DFT results

Compound  System  Theory  Remark  Minimum Ti–Si bond length [Å]  Distance from Ti to its farthest bonded Si neighbor [Å]  r(Ti_surf–F_ads) [Å]
pristine C54 TiSi2(001)  surface Ti atom (bonded to 7 Si, and to F of the adsorbate; level with the adsorbate-free surface's top heavy atom; one of 2 alike) beside reacted octafluorocyclobutane (split into F (on Ti), C4F5 (on Ti) and 2 × F (on Si and Ti)), coverage 0.64 per nm²  r2SCAN+rVV10  the thin slab distorts; the surface is metastable, as it has a lower form; other products may be lower  2.60  2.86  2.18